Computed values

| Compound | Symmetry | System | measured | Method | Result |
|---|---|---|---|---|---|
| IrO2 | P42/mnm, #136 | - | - | HISS | density of states N(E) averaged over approximately EF ± 0.4 eV 0.368 states/eV per atom |
| TiRhSi | Pnma, #62 | - | - | LDA | density of states N(E) averaged over approximately EF ± 0.4 eV 0.728 states/eV per atom |
| In7AsSb6 | R3m, #160 | - | - | r²SCAN | density of states N(E) averaged over approximately EF ± 0.4 eV 0.059 states/eV per atom |
| Sc3HfZr2Ni6 | C2/m, #12 | biaxially strained by +2% in the (001) plane | - | vdW-DF-cx | density of states N(E) averaged over approximately EF ± 0.4 eV 0.888 states/eV per atom |
| Ti3C2Ge MAX phase | - | biaxially strained by +1.6% in the (0001) plane, cell otherwise fixed | - | optB88-vdW | density of states N(E) averaged over approximately EF ± 0.4 eV 0.348 states/eV per atom |
| TaVIr6Al4 | I4/mmm, #139 | -1.2% [001] uniaxial strain | - | GGA-PBEsol | density of states N(E) averaged over approximately EF ± 0.4 eV 0.379 states/eV per atom; E_strained − E_unstrained 1.604 meV atom⁻¹; uniaxial stress (tension positive) -3.097 GPa |
| NiSi2 | Pnnm, #58 | - | - | r2SCAN+rVV10 | density of states N(E) averaged over approximately EF ± 0.4 eV 0.298 states/eV per atom |
| Ca3MgRh4N4 | I-42m, #121 | - | - | HSE06 | density of states N(E) averaged over approximately EF ± 0.4 eV 0.326 states/eV per atom; formation energy referenced to the P42/mmc phases of CaRhN and MgRhN 11.30 meV atom⁻¹ |
| InSb | Cmcm | - | - | HSE12s | density of states N(E) averaged over approximately EF ± 0.4 eV 0.323 states/eV per atom |
| TaPt | P4/mmm, #123 | - | - | HSE06 | density of states N(E) averaged over approximately EF ± 0.4 eV 0.400 states/eV per atom; maximum zone-centre vibrational frequency of the computational cell 207.9 1/cm |
| BaPtZnIn | Cm, #8 | - | - | r2SCAN+SOC | density of states N(E) averaged over approximately EF ± 0.4 eV 0.509 states/eV per atom |
| RhPt2Al3 | P4/mmm, #123 | - | - | r²SCAN | density of states N(E) averaged over approximately EF ± 0.4 eV 0.371 states/eV per atom |
| HfWTiN3 | P-3m1 | - | - | r²SCAN | density of states N(E) averaged over approximately EF ± 0.4 eV 0.443 states/eV per atom |
| Hf2Ta3VC6 | P-3m1, #164 | - | - | HSE06 | density of states N(E) averaged over approximately EF ± 0.4 eV 0.244 states/eV per atom |
| AgAuGe2Se2S4 | Cm, #8 | - | - | optB88-vdW | density of states N(E) averaged over approximately EF ± 0.4 eV 0.429 states/eV per atom |
| Hf4SnPbAs6 | I-42m, #121 | keeping the Hf4PbGeAs6 lattice | - | rMS-RPBEl | density of states N(E) averaged over approximately EF ± 0.4 eV 0.378 states/eV per atom |
| Ti2Pd | Fmmm, #69 | - | - | HSE06 | density of states N(E) averaged over approximately EF ± 0.4 eV 0.502 states/eV per atom; maximum zone-centre vibrational frequency of the computational cell 336.5 1/cm |
| CoPdSi | P4/nmm, #129 | - | - | BEEF-vdW | density of states N(E) averaged over approximately EF ± 0.4 eV 0.865 states/eV per atom |
| Pt6SnPb5 | R32, #155 | biaxially strained by -0.75% in the (0001) plane | - | r²SCAN | density of states N(E) averaged over approximately EF ± 0.4 eV 0.424 states/eV per atom; E_strained − E_unstrained 1.608 meV atom⁻¹; mean biaxial stress (tension positive) -1.541 GPa |
| HfZrRu2Sb2 | P-4m2 | - | - | GGA-PBEsol | density of states N(E) averaged over approximately EF ± 0.4 eV 1.059 states/eV per atom; maximum zone-centre vibrational frequency of the computational cell 205.8 1/cm; formation energy referenced to the F-43m phases of HfRuSb and ZrRuSb -0.442 meV atom⁻¹ |
| YSn3Sb4 | Pm-3m, #221 | - | - | GGA-PBEsol | density of states N(E) averaged over approximately EF ± 0.4 eV 0.561 states/eV per atom; maximum zone-centre vibrational frequency of the computational cell 171.9 1/cm |
| Zr2HfNbSe8 | C2/m, #12 | - | - | LDA | density of states N(E) averaged over approximately EF ± 0.4 eV 0.365 states/eV per atom |
| Mn4Fe2SiGe5 | Immm | - | - | r²SCAN | density of states N(E) averaged over approximately EF ± 0.4 eV 0.399 states/eV per atom; spin polarization P close to the Fermi level -13.30 %; maximum zone-centre vibrational frequency of the computational cell 359.2 1/cm; max. atomic spin moment ms 2.451 Bohr magnetons; formation energy referenced to the Cmmm phases of Mn2FeGe3 and Mn2FeSi3 15.38 meV atom⁻¹ |
| Ni2AgAl | Fmmm, #69 | - | - | r²SCAN | density of states N(E) averaged over approximately EF ± 0.4 eV 0.412 states/eV per atom; maximum zone-centre vibrational frequency of the computational cell 306.6 1/cm |
| Yb2AgRu3Si4 | C222 | - | - | TPSS | density of states N(E) averaged over approximately EF ± 0.4 eV 0.497 states/eV per atom |
| CaCu2In | Pmma | - | - | LDA | density of states N(E) averaged over approximately EF ± 0.4 eV 0.434 states/eV per atom |
| VPd2Cu | I4/mmm, #139 | - | - | WC | density of states N(E) averaged over approximately EF ± 0.4 eV 0.740 states/eV per atom; max. atomic spin moment ms 1.413 Bohr magnetons |
| Ge2SSeTe2 | P3m1 | - | - | HSE06+D3(BJ) | density of states N(E) averaged over approximately EF ± 0.4 eV 0.374 states/eV per atom |
| L10 FeCo | - | - | Fe0.5Co0.5 (B2, Pm-3m): ordered moment 3 μB (for Fe, ordered alloy, approximate value, polarised neutron diffraction) | r²SCAN | density of states N(E) averaged over approximately EF ± 0.4 eV 0.421 states/eV per atom; spin polarization P close to the Fermi level -37.07 %; maximum zone-centre vibrational frequency of the computational cell 315.7 1/cm; max. atomic spin moment ms 3.097 Bohr magnetons |
| CrCuAl | P4/nmm | - | - | r²SCAN | density of states N(E) averaged over approximately EF ± 0.4 eV 0.416 states/eV per atom |
| Zr2TaRu6Zn3 | Cmmm, #65 | - | - | r2SCAN+SOC | density of states N(E) averaged over approximately EF ± 0.4 eV 0.773 states/eV per atom |
| CuAuMg6Zn4 | Imm2, #44 | - | - | SOGGA | density of states N(E) averaged over approximately EF ± 0.4 eV 0.253 states/eV per atom |